Within PBEsol+D3(BJ), Ba2Ag2BiSb in P-6m2 (1 + 1 superlattice) (remark: doubtful: it includes the strain energy of another functional's geometry) is found to have a ΔH_f of -0.70 eV per atom.